Calculations on the reaction Cu(hfac)(vtms)* → Cu(CF3C(O)CC(CF3)O)(vtms)* + H* on Al-terminated θ-CuAl2(001) (hfac: hexafluoroacetylacetonate, vtms: vinyltrimethylsilane, SiC5H12) with rev-vdW-DF2 (remark: this method missed its lab check; it probably has a faster way to split) yield an activation energy from the adsorbed reactant of 1.68 eV and a transition-state level on the energy profile, with the gas-phase reactant as zero of -1.67 eV.